According to DFT (r2SCAN), a Σ11(113) coincidence-site-lattice boundary in copper hosting carbon in interstitial cavity 1 (cell size ×2) has a segregation energy per defect of -0.862 eV, a boundary energy of -0.295 J/m², an excess volume of 0.309 Å and a specific resistance of 0.536 fΩ m². According to DFT (r2SCAN), Mo Σ11(113) with C_i at GB site 2 has a segregation energy per defect of -2.01 eV, a boundary energy of 1.06 J/m², an excess volume of 0.404 Å and a specific resistance of 1.008 fΩ m². According to DFT (r2SCAN), a Σ5 twist (100) grain boundary in Cu with S in hole 3 and its tight atom taken out has a segregation energy per defect of -1.09 eV and an excess volume of 0.710 Å. At the DFT (r2SCAN) level, the Ru(10-12) GB with O_Ru at the compressed site shows a segregation energy per defect of -1.96 eV, a boundary energy of -0.82 J/m² and an excess volume of 0.545 Å. At the DFT (r2SCAN) level, a Σ = 3 (112) boundary in molybdenum with one S_Mo at the site of large free volume and another at the site of small free volume shows a segregation energy per defect of -1.48 eV, a boundary energy of -3.22 J/m² and an excess volume of 2.32 Å. According to HSE06 (on a learned potential's structure, mesh ang: 32), a Σ27(115) CSL boundary in copper with an interstitial O atom in void 1 has a segregation energy per defect of -0.83 eV. According to DFT (r2SCAN), a Σ3(111) molybdenum grain boundary containing an open-site vacancy has a segregation energy per defect of -3.01 eV, a boundary energy of 2.086 J/m², an excess volume of 0.274 Å and a specific resistance of 0.737 fΩ m². At the r2SCAN (on a learned potential's structure, mesh ang: 32) level, the second variant of the (21-30) grain boundary in ruthenium with carbon occupying interstice 1 shows a segregation energy per defect of -1.32 eV.